Simulation summary

Crystal  Symmetry  Case  Functional  Remark  Result
zirconium nitride  No. 225  biaxial tension, εxx = εyy, σzz = 0, z ⊥ (110)  r2SCAN  past the first instability in r2SCAN  minimum acoustic tensor eigenvalue ρv² under 10% biaxial strain 51.6 GPa; minimum acoustic tensor eigenvalue ρv² under 12% biaxial strain 27.8 GPa; minimum acoustic tensor eigenvalue ρv² under 20% biaxial strain -83.4 GPa
amorphous mixed oxide of indium, gallium and zinc in the atomic proportions 3:2:1  -  O atom (bonded to 2 In and 1 Ga; 2.85 Å from the defect) at interstitial H (charge +1; as a hydroxyl; nearest metals Ga at 2.5 Å, In at 2.6 Å, In at 2.7 Å, In at 2.8 Å and In at 2.8 Å)  LAK on r²SCAN geometries  such values missed their lab check; a learned potential made the glass  nuclear quadrupole coupling constant C_Q of ¹⁷O -2.59 MHz
hydroxylated monoclinic HfO2(-111), with 2.3 terminal OH and 2.3 bridging OH per nm²  -  band of the bend of OH bonded to two Hf (the 6th highest in wavenumber of 7 such; 2 modes per cell) at the reacting site before the step O-H* + O-Hf(OH)3* → (O)2Hf(OH)2* + H2O (earlier: HfCl4 binds at O-H and loses Cl as HCl, then H2O replaces the grafted group's Cl with OH, releasing HCl (three times)), 1.3 nm² cell  rev-vdW-DF2  such values missed their lab check in r2SCAN+rVV10  intensity-weighted mean harmonic frequency 623 cm^-1
amorphous oxide of In and Ga in the atomic ratio 1:2  -  O atom (bonded to 2 In and 1 Ga; 2.75 Å from the defect) at an O vacancy holding two H (charge 0; as two H on metals; the missing O was bonded to 2 In and 1 Ga; nearest metals Ga at 1.9 Å, Ga at 2.7 Å, In at 2.9 Å, Ga at 3.2 Å and In at 3.3 Å)  r2SCAN  not checked against measurements; a learned potential made the glass; with the core hole its sign may differ  O 1s binding energy shift in the initial-state approximation, relative to the O mean in the pristine film 0.06 eV; defect-induced initial-state shift in the O 1s binding energy of the same atom 0.10 eV